DFT results

Within transition-state theory on r²SCAN+rVV10, the reaction Si-Si + HCl → Si-Cl + H-Si of one molecule with one Si-Si bond in a-Si:H with C_H = 10 at.% (simulation cell: H12Si108) (at one representative 2.41 Å bond, attacked Si coordinated to 4 Si, leaving Si coordinated to 4 Si at 90°, 107° and 118° to that bond) (remark: not checked against measurements; a learned potential made the glass; other bonds change too; some cells of the glass have a lower form; may be several orders of magnitude too high; the highest of 2 saddles; no tunnelling or back reaction) is found to have a log10(r/s⁻¹) for the per-bond rate r at 25 °C and an equilibrium gas pressure of 1 bar of -2.2.

Within transition-state theory on r²SCAN+rVV10, the reaction Si-O + HF → Si-F + H-O of one molecule with one Si-O bond in La2Si2O7 with an amorphous structure (one typical bond, r = 1.66 Å, θ(Si–O–Si) = 118°, nearest neighbors of attacked Si: 4 O, of leaving O: 2 Si) (remark: not checked against measurements; a learned potential made the glass; other bonds change too; may be several orders of magnitude too high; the search is unsure in glasses with a metal; the highest of 2 saddles; rough, as the saddle's unstable mode wasn't resolved; the attacked bond doesn't fully break; no tunnelling or back reaction) is found to have a log10(r/s⁻¹) for the per-bond rate r at 25 °C and an equilibrium gas pressure of 1 bar of -4.7.

Within transition-state theory on r²SCAN+rVV10, the reaction Si-N + HBr → Si-Br + H-N of one molecule with one Si-N bond in Hf2Si2O5N2 with an amorphous structure (at one 1.75 Å bond picked for a low transition state and as typical, with the attacked Si bonded to 2 O and 2 N, and the leaving N to 3 Si at angles of 110° and 120° to the bond) (remark: not checked against measurements; a learned potential made the glass; other bonds change too; the search is unsure in glasses with a metal; the attacked bond doesn't fully break; a higher saddle may lie on the way; no tunnelling or back reaction) is found to have a log10(r/s⁻¹) for the per-bond rate r at 400 °C and an equilibrium gas pressure of 1 bar of -8.7 and a log10(r/s⁻¹) for the per-bond rate r at 900 °C and an equilibrium gas pressure of 1 bar of -2.9.

The reaction Te-O + NH3 → Te-NH2 + H-O of one molecule with one Te-O bond in TeO2 with an amorphous structure (one typical bond, r = 2.03 Å, θ(Te–O–Te) = 123°, nearest neighbors of attacked Te: 4 O, of leaving O: 2 Te) was studied in transition-state theory on r²SCAN+rVV10 (remark: not checked against measurements; a learned potential made the glass; other bonds change too; may be several orders of magnitude too high; the attacked bond doesn't fully break; no tunnelling or back reaction), where its log10(r/s⁻¹) for the per-bond rate r at 25 °C and an equilibrium gas pressure of 1 bar equals -32.3.

Within transition-state theory on r²SCAN+rVV10, the reaction Si-O + H2O → Si-OH + H-O of one molecule with one Si-O bond in TiSi2O6 with an amorphous structure (one typical site, d(Si–O) = 1.61 Å, ∠Si–O–Ti = 139°, attacked Si coordination 4 O, leaving O coordination 1 Si + 1 Ti) (remark: not checked against measurements; a learned potential made the glass; other bonds change too; may be several orders of magnitude too high; the search is unsure in glasses with a metal; the attacked bond doesn't fully break; a higher saddle may lie on the way; counted from a lower form of the glass; no tunnelling or back reaction) is found to have a log10(r/s⁻¹) for the per-bond rate r at 25 °C and an equilibrium gas pressure of 1 bar of -12.4.

Within transition-state theory on r²SCAN+rVV10, the reaction Si-O + HCl → Si-Cl + H-O of one molecule with one Si-O bond in amorphous Al2SiO5 (at one 1.57 Å bond picked for a low transition state, with the attacked Si bonded to 4 O, and the leaving O to 1 Si and 1 Al at an angle of 134° to the bond) (remark: not checked against measurements; a learned potential made the glass; other bonds change too; the search is unsure in glasses with a metal; the attacked bond doesn't fully break; includes a lasting rearrangement of the glass; no tunnelling or back reaction) is found to have a log10(r/s⁻¹) for the per-bond rate r at 400 °C and an equilibrium gas pressure of 1 bar of -2.3 and a log10(r/s⁻¹) for the per-bond rate r at 900 °C and an equilibrium gas pressure of 1 bar of 0.9.

The reaction Se-Se + H2S → Se-SH + H-Se of one molecule with one Se-Se bond in GeSe2 with an amorphous structure (at one 2.34 Å bond picked for a low transition state and for a low product, with the attacked Se bonded to 1 Se and 1 Ge, and the leaving Se to 1 Se and 1 Ge at an angle of 101° to the bond) was studied in transition-state theory on r²SCAN+rVV10 (remark: not checked against measurements; a learned potential made the glass; other bonds change too; may be several orders of magnitude too high; a higher saddle may lie on the way; counted from a lower form of the glass; no tunnelling or back reaction), where its log10(r/s⁻¹) for the per-bond rate r at 25 °C and an equilibrium gas pressure of 1 bar equals -8.3.

Within transition-state theory on r²SCAN+rVV10, the reaction Ti-O + H2 → Ti-H + H-O of one molecule with one Ti-O bond in SrTiO3 with an amorphous structure (for one 1.99 Å bond taken as typical, with O (coordinated to 2 Ti and 2 Sr, at 86°, 97° and 101° to the bond) displaced from the attacked Ti (5-fold coordinated by O)) (remark: not checked against measurements; a learned potential made the glass; other bonds change too; may be several orders of magnitude too high; the search is unsure in glasses with a metal; reducing the cations instead may be far more favourable; rough, as the saddle's unstable mode wasn't resolved; no tunnelling or back reaction) is found to have a log10(r/s⁻¹) for the per-bond rate r at 25 °C and an equilibrium gas pressure of 1 bar of -25.0.

The reaction Si-O + NH3 → Si-NH2 + H-O of one molecule with one Si-O bond in densified SiO2 glass (one typical bond, r = 1.62 Å, θ(Si–O–Si) = 125°, nearest neighbors of attacked Si: 4 O, of leaving O: 2 Si) was studied in transition-state theory on r²SCAN+rVV10 (remark: not checked against measurements; the glass is a bond-switching model; other bonds change too; may be several orders of magnitude too high; a higher saddle may lie on the way; no tunnelling or back reaction), where its log10(r/s⁻¹) for the per-bond rate r at 25 °C and an equilibrium gas pressure of 1 bar equals -36.3.

Within transition-state theory on r²SCAN+rVV10, the reaction Hf-O + CH3OH → Hf-OCH3 + H-O of one molecule with one Hf-O bond in amorphous HfSiO4 (at one 2.19 Å bond picked as typical, with the attacked Hf bonded to 7 O, and the leaving O to 1 Si and 2 Hf at angles of 87° and 136° to the bond) (remark: not checked against measurements; a learned potential made the glass; other bonds change too; the search is unsure in glasses with a metal; the attacked bond doesn't fully break; no tunnelling or back reaction) is found to have a log10(r/s⁻¹) for the per-bond rate r at 400 °C and an equilibrium gas pressure of 1 bar of -10.9 and a log10(r/s⁻¹) for the per-bond rate r at 900 °C and an equilibrium gas pressure of 1 bar of -4.8.

Within transition-state theory on r²SCAN+rVV10, the reaction Ta-O + CH3OH → Ta-OCH3 + H-O of one molecule with one Ta-O bond in amorphous Ta2O5 (at one 2.03 Å bond picked as typical, with the attacked Ta bonded to 6 O, and the leaving O to 3 Ta at angles of 130° and 135° to the bond) (remark: not checked against measurements; a learned potential made the glass; other bonds change too; the search is unsure in glasses with a metal; the attacked bond doesn't fully break; no tunnelling or back reaction) is found to have a log10(r/s⁻¹) for the per-bond rate r at 400 °C and an equilibrium gas pressure of 1 bar of -12.5 and a log10(r/s⁻¹) for the per-bond rate r at 900 °C and an equilibrium gas pressure of 1 bar of -5.9.